Simulation summary

Task: estimate the DFT (r2SCAN) result for a Zn atom (bonded to 4 O; 3.57 Å from the defect) at an O vacancy (charge +2; the missing O was bonded to 3 Ga; nearest metals Ga at 2.3 Å, Ga at 2.3 Å, Ga at 2.6 Å, Ga at 2.8 Å and Ga at 3.5 Å) in amorphous ternary oxide containing gallium and zinc in a mole ratio of 5 to 1 (remark: not checked against measurements; a learned potential made the glass; without the cell's charged background, about 0.2 eV higher per unit of positive charge; with the core hole its sign may differ).
Answer: initial-state Zn 1s binding-energy shift (relative to its element's mean in the defect-free film) 0.53 eV and initial-state Zn 1s binding-energy shift (relative to the same atom without the defect) 0.14 eV

Task: estimate the DFT (r2SCAN) result for a Zn atom (bonded to 4 O; 3.36 Å from the defect) at an O vacancy (charge 0; the missing O was bonded to 1 In and 3 Zn; nearest metals Zn at 1.5 Å, Zn at 1.7 Å, Zn at 1.7 Å, Zn at 2.7 Å and In at 3.0 Å) in amorphous ternary oxide containing indium and zinc in a mole ratio of 1 to 1 (remark: not checked against measurements; a learned potential made the glass; it may ionize in a larger cell; includes a lasting rearrangement of the glass; with the core hole its sign may differ).
Answer: initial-state Zn 1s binding-energy shift (relative to its element's mean in the defect-free film) 0.15 eV and initial-state Zn 1s binding-energy shift (relative to the same atom without the defect) 0.03 eV

Q: What does DFT (r2SCAN) give for a Zn atom (bonded to 4 O; 3.34 Å from the defect) at an O vacancy (charge 0; the missing O was bonded to 2 In and 2 Zn; nearest metals Zn at 1.5 Å, In at 1.9 Å, In at 2.4 Å, Zn at 2.6 Å and Zn at 3.0 Å) in amorphous In-Zn oxide (In:Zn = 1:3) (remark: not checked against measurements; a learned potential made the glass; it may ionize in a larger cell; includes a lasting rearrangement of the glass; with the core hole its sign may differ)?
A: The initial-state Zn 1s binding-energy shift (relative to its element's mean in the defect-free film) is 0.22 eV and the initial-state Zn 1s binding-energy shift (relative to the same atom without the defect) is -0.03 eV.

Task: estimate the DFT (r2SCAN) result for a Zn atom (bonded to 4 O; 3.66 Å from the defect) at interstitial H (charge -1; as a hydroxyl; nearest metals Zn at 2.1 Å, Ga at 2.4 Å, In at 2.5 Å, Zn at 2.6 Å and Zn at 2.7 Å) in amorphous form of InGaZnO4 (remark: not checked against measurements; a learned potential made the glass; metals trap two of the electrons, and in HSE06 such forms are almost never as stable as charge +1; includes a lasting rearrangement of the glass; without the cell's charged background, about 0.2 eV higher per unit of positive charge; with the core hole its sign may differ).
Answer: initial-state Zn 1s binding-energy shift (relative to its element's mean in the defect-free film) 0.07 eV and initial-state Zn 1s binding-energy shift (relative to the same atom without the defect) 0.23 eV

Q: What does DFT (r2SCAN) give for a Zn atom (bonded to 4 O; 3.67 Å from the defect) at an O vacancy (charge +2; the missing O was bonded to 2 In and 2 Zn; nearest metals Zn at 1.9 Å, In at 2.2 Å, In at 2.3 Å, Zn at 2.5 Å and In at 3.6 Å) in amorphous In-Ga-Zn oxide (In:Ga:Zn = 3:1:2) (remark: not checked against measurements; a learned potential made the glass; without the cell's charged background, about 0.2 eV higher per unit of positive charge; with the core hole its sign may differ)?
A: The initial-state Zn 1s binding-energy shift (relative to its element's mean in the defect-free film) is 0.35 eV and the initial-state Zn 1s binding-energy shift (relative to the same atom without the defect) is 0.09 eV.

Q: What does DFT (r2SCAN) give for a Zn atom (bonded to 4 O; to 5 O without the defect; 2.25 Å from the defect) at an O vacancy holding one H (charge +1; as H on metal; the missing O was bonded to 2 In and 2 Zn; nearest metals In at 2.0 Å, Zn at 2.2 Å, In at 2.3 Å, Zn at 2.6 Å and In at 3.4 Å) in amorphous mixed oxide of indium, gallium and zinc in the atomic proportions 4:2:3 (remark: not checked against measurements; a learned potential made the glass; without the cell's charged background, about 0.2 eV higher per unit of positive charge; with the core hole its sign may differ)?
A: The initial-state Zn 1s binding-energy shift (relative to its element's mean in the defect-free film) is 0.27 eV and the initial-state Zn 1s binding-energy shift (relative to the same atom without the defect) is 0.49 eV.

Task: estimate the DFT (r2SCAN) result for a Zn atom (bonded to 4 O; to 5 O without the defect; 2.25 Å from the defect) at interstitial H (charge +1; as a hydroxyl; nearest metals Zn at 2.3 Å, Zn at 2.3 Å, Zn at 2.7 Å, Zn at 2.7 Å and Ga at 2.8 Å) in amorphous mixed oxide of indium, gallium and zinc in the atomic proportions 2:1:3 (remark: not checked against measurements; a learned potential made the glass; without the cell's charged background, about 0.2 eV higher per unit of positive charge; with the core hole its sign may differ).
Answer: initial-state Zn 1s binding-energy shift (relative to its element's mean in the defect-free film) -0.20 eV and initial-state Zn 1s binding-energy shift (relative to the same atom without the defect) 0.34 eV

Task: estimate the DFT (r2SCAN) result for a Zn atom (bonded to 4 O; 2.34 Å from the defect) at interstitial H (charge +1; as a hydroxyl; nearest metals Zn at 2.3 Å, In at 2.6 Å, In at 2.7 Å, In at 2.9 Å and In at 2.9 Å) in amorphous mixed oxide of indium, gallium and zinc in the atomic proportions 2:1:1 (remark: not checked against measurements; a learned potential made the glass; without the cell's charged background, about 0.2 eV higher per unit of positive charge; with the core hole its sign may differ).
Answer: initial-state Zn 1s binding-energy shift (relative to its element's mean in the defect-free film) 0.11 eV and initial-state Zn 1s binding-energy shift (relative to the same atom without the defect) 0.35 eV

Task: estimate the DFT (r2SCAN) result for a Zn atom (bonded to 4 O; 3.87 Å from the defect) at an O vacancy holding one H (charge -1; as H on metal; the missing O was bonded to 2 In and 2 Zn; nearest metals Zn at 1.9 Å, Zn at 2.0 Å, In at 2.2 Å, In at 2.4 Å and Zn at 3.3 Å) in amorphous ternary oxide containing indium and zinc in a mole ratio of 1 to 2 (remark: not checked against measurements; a learned potential made the glass; it may ionize in a larger cell; metals trap two of the electrons, and in HSE06 such forms are almost never as stable as charge +1; without the cell's charged background, about 0.2 eV higher per unit of positive charge; with the core hole its sign may differ).
Answer: initial-state Zn 1s binding-energy shift (relative to its element's mean in the defect-free film) 0.05 eV and initial-state Zn 1s binding-energy shift (relative to the same atom without the defect) 0.01 eV

Task: estimate the DFT (r2SCAN) result for a Zn atom (bonded to 5 O; 2.38 Å from the defect) at an O vacancy holding two H (charge +2; as one H on metal and a hydroxyl; the missing O was bonded to 1 In, 1 Ga and 2 Zn; nearest metals Ga at 1.9 Å, Zn at 2.0 Å, Zn at 2.2 Å, In at 3.1 Å and Ga at 3.5 Å) in amorphous In-Ga-Zn oxide (In:Ga:Zn = 1:3:6) (remark: not checked against measurements; a learned potential made the glass; without the cell's charged background, about 0.2 eV higher per unit of positive charge; with the core hole its sign may differ).
Answer: initial-state Zn 1s binding-energy shift (relative to its element's mean in the defect-free film) -0.38 eV and initial-state Zn 1s binding-energy shift (relative to the same atom without the defect) 0.20 eV

Q: What does DFT (r2SCAN) give for a Zn atom (neighbours O at 2.01, 2.01, 2.02, 2.13 and 2.43 Å; nearest metal Ga at 3.01 Å; 2.42 Å from the defect) at interstitial H (charge +1; as a hydroxyl; nearest metals Zn at 2.4 Å, In at 2.6 Å, Ga at 2.6 Å, In at 2.7 Å and In at 2.8 Å) in amorphous mixed oxide of indium, gallium and zinc in the atomic proportions 10:1:1 (remark: not checked against measurements; a learned potential made the glass; without the cell's charged background, about 0.2 eV higher per unit of positive charge; with the core hole its sign may differ)?
A: The initial-state Zn 1s binding-energy shift (relative to its element's mean in the defect-free film) is 0.34 eV and the initial-state Zn 1s binding-energy shift (relative to the same atom without the defect) is 0.31 eV.

Task: estimate the DFT (r2SCAN) result for a Zn atom (bonded to 4 O; to 5 O without the defect; 2.65 Å from the defect) at an O vacancy holding two H (charge +2; as one H on metal and a hydroxyl; the missing O was bonded to 2 In, 1 Ga and 1 Zn; nearest metals In at 1.6 Å, Ga at 2.4 Å, In at 2.5 Å, Zn at 2.8 Å and In at 3.7 Å) in amorphous In-Ga-Zn oxide (In:Ga:Zn = 4:1:1) (remark: not checked against measurements; a learned potential made the glass; without the cell's charged background, about 0.2 eV higher per unit of positive charge; with the core hole its sign may differ).
Answer: initial-state Zn 1s binding-energy shift (relative to its element's mean in the defect-free film) 0.59 eV and initial-state Zn 1s binding-energy shift (relative to the same atom without the defect) 0.52 eV